Simulation summary

| Compound | System | Method | Average number of bonds formed with the substrate [per molecule] | Mean bond length between adsorbate S and surface W [Å] |
|---|---|---|---|---|
| bare WC(0001), ending in W | ordered monolayer of the thiol C6H6S (R-SH → RS* + ½ H2, R = phenyl), coverage 4.55 molecules nm⁻², 2 per surface cell | rev-vdW-DF2 | 3 | 2.44 |